First-principles data

ε-InSe (P-6m2), Cd substituting for Se (site 1 of 2), 1 in 16
functional: vdW-DF2
remark: doubtful
substitution energy E_sub: 1.69 eV